## Nb2AsP3 in Cm, -0.75% uniaxial strain along [001]
DFT-PBEsol results
energy relative to the unstrained cell: 0.746 meV/atom
uniaxial stress, positive in tension: -1.830 GPa

## LiScS₂ in P3m1, no. 156, under biaxial strain of +2% in the (0001) plane
SevenNet-0+D3(BJ) (machine-learned potential) results
energy relative to the unstrained cell: 2.770 meV/atom
mean in-plane stress, positive in tension: 1.092 GPa

## Co₆Pd in C2/m, no. 12, under biaxial strain of +2.4% in the (001) plane
PET-OMat-S (machine-learned potential) results
energy relative to the unstrained cell: 10.39 meV/atom
mean in-plane stress, positive in tension: 5.770 GPa

## Sn₂HfGeN₄ in Cm, no. 8, under +1.2% shear between [100] and [010]
PET-OMat-S (machine-learned potential) results
energy relative to the unstrained cell: 0.279 meV/atom
shear stress: 0.478 GPa

## Si₂CO₆ in C2, no. 5, +2.4% [010] uniaxial strain, lateral dimensions fixed
DFT (LDA) results
remark: doubtful
energy relative to the unstrained cell: 2.310 meV/atom

## Tl in P6₃/mmc, no. 194, ε_biax = +1% in the (0001) plane, all other strains zero
PET-OMAD-S (machine-learned potential) results
energy relative to the unstrained cell: 1.285 meV/atom
mean in-plane stress, positive in tension: 0.701 GPa

## ordered NbAs₀.₅P₀.₅ in Cm, no. 8, under uniaxial strain of -2% in the [100] direction
DFT-PBE results
energy relative to the unstrained cell: 3.586 meV/atom
uniaxial stress, positive in tension: -3.460 GPa

## CoPtNi in P3m1, no. 156, under uniaxial strain of +1.5% in the [112̄0] direction
SevenNet-l3i5 (machine-learned potential) results
energy relative to the unstrained cell: 1.252 meV/atom
uniaxial stress, positive in tension: 1.950 GPa